We ran DFT-r2SCAN on hexagonal TaC in P6$_{3}$/mmc, no. 194 (started as NiAs type) and found that its formation energy is -0.38 eV atom⁻¹. In the lab, TaC (Fm-3m) shows a formation enthalpy of -146.5 kJ/mol (298 K). We ran DFT-r2SCAN on tetragonal ordered Ga$_{0.2}$Al$_{0.8}$N in I4/m, no. 87 (-1.5% uniaxial strain along [100]) and found that its electron band mass is 0.42 m0.